First-principles data

We ran rSCAN on orthorhombic PtGe and found that its mean density of states in a window of roughly ±0.4 eV centred on EF is 0.265 states/eV per atom. We ran PBEsol+D3(BJ) on Al₃AsP₂ (No. 156) and found that its hole eff. mass (directional harmonic avg.) is 0.314 m_0.